- LiNO3 (R-3c), +1% uniaxial strain along [1-100]: PBEsol static dielectric constant ε0 7.1
- anatase-type SnO2 (I41/amd): PBEsol static dielectric constant ε0 9.6; vs measured: SnO2 (P42/mnm): static permittivity = 9 (ceramic)